Simulation summary

Q: What does transition-state theory on r2SCAN+rVV10 give for a single Ag adatom on Al(111) under 3% of biaxial tension (remark: not checked against measurements; only a scale, as the barrier is under 3 kT)?
A: The adatom hop rate per path along the easy diffusion direction at 25 °C is 1.1e+11 s⁻¹, the adatom hop rate per path along the easy diffusion direction at 100 °C is 1.8e+11 s⁻¹, the adatom hop rate per path along the easy diffusion direction at 250 °C is 3.4e+11 s⁻¹ and the adatom hop rate per path along the easy diffusion direction at 400 °C is 4.7e+11 s⁻¹.

Task: estimate the transition-state theory on rev-vdW-DF2 with r2SCAN+rVV10's prefactor result for an individual Sn adatom on the (2×1) reconstruction of Si(100) with all dimer atoms singly Cl-terminated (remark: the same calculation in r2SCAN+rVV10 missed its lab check on barriers; the adatom is metastable, as it's lower once it enters or rearranges the surface).
Answer: adatom hop rate per path along the easy diffusion direction at 25 °C 0.057 s⁻¹, adatom hop rate per path along the easy diffusion direction at 100 °C 28 s⁻¹, adatom hop rate per path along the easy diffusion direction at 250 °C 33000 s⁻¹ and adatom hop rate per path along the easy diffusion direction at 400 °C 1.7e+06 s⁻¹